DFT results

Within HSE06 hybrid DFT, tetragonal zirconium(IV) oxide (-1% uniaxial strain along [001]) is found to have a calculated smallest direct gap of 5.773 eV. In experiments on ZrO2 (tetragonal, P42/nmc), the smallest direct gap is 5.87 eV (film, nanostructure, 5 nm layers in Al2O3 nanolaminate, Al2O3 absorption subtracted, optical transmission and reflection).